First-principles data

formula	symmetry	theory	remark	formation energy referenced to the P1 phases of BaAg₂SnS₃Se and BaCu₂SnS₃Se [meV/atom]
SnAgCuBaS₃Se	P1, #1	PBEsol	doubtful: the cell and its end members may not have kept one structure	4.863